Computed values

Compound	Space group	Case	Theory	Remark	Result	measured
AlGaScN3	P3m1	-	PBE	-	elastic Debye temperature 771.6 K	-
VNb2TaC2	Cm	-	r²SCAN	-	lattice constant a 11.04 Å; lattice constant b 3.086 Å; lattice constant c 5.288 Å; density 9.202 g/cm³; mean distance to the nearest neighbour 2.120 Å; β of the conventional cell 117.7 °	-
Al4PAs2Sb	Cm	-	PBE	-	mean electron effective mass 0.14 electron masses	-
V2CN	P-3m1	-1% axial strain in the [0001] direction	PBEsol	-	density of states within about 0.2 eV of the Fermi level 0.796 states/eV per atom; spin polarisation near the Fermi level -7.53 %; largest spin moment on one atom 0.367 μB; energy relative to the unstrained cell 1.838 meV/atom; uniaxial stress, positive in tension -6.620 GPa	-
WN	P6_3mc	-	CHGNet 0.3.0 (machine-learned potential)	-	shear modulus (Hill average) 37.88 GPa; Young's modulus (Hill average) 108.4 GPa; elastic constant C11 306.5 GPa; elastic constant C12 231.1 GPa; elastic constant C13 214.8 GPa; elastic constant C33 461.4 GPa	WN (phase not stated): Young's modulus = 390 GPa (single crystal)
ordered Ga0.5Al0.5N	P2/m	-	PBEsol	-	mean distance from the N site to its 4 nearest neighbours 1.847 Å	-
Al2NP	P3m1	-	LDA	doubtful	shear modulus (Hill average) 62.13 GPa; Young's modulus (Hill average) 158.7 GPa; elastic constant C11 196.8 GPa; elastic constant C12 78.71 GPa; elastic constant C13 65.72 GPa; elastic constant C33 261.7 GPa	-
cubic Laves phase Al2Lu	Fd-3m	at the lattice parameters of ScAl2	PET-OMat-S (machine-learned potential)	-	bulk modulus 109 GPa	-
GaIn2As3	I-4m2	(001)-plane biaxial strain: -1.5%	PBE+D3	-	energy relative to the unstrained cell 3.089 meV/atom; mean in-plane stress, positive in tension -1.244 GPa	-
ZnCdAsBr	R3m	-	MACE-MPA-0 (machine-learned potential)	-	lowest optical phonon at the zone centre (negative if imaginary) -66.65 cm⁻¹	-
Sn2Fe3Mo3	Amm2	-2.4% axial strain in the [001] direction	PBE	-	density of states within about 0.2 eV of the Fermi level 0.574 states/eV per atom; spin polarisation near the Fermi level 5.02 %; largest spin moment on one atom 2.451 μB	-
SnSi5C6	P3m1	P = 6 GPa	r²SCAN	-	volume 10.9 Å³ per atom	-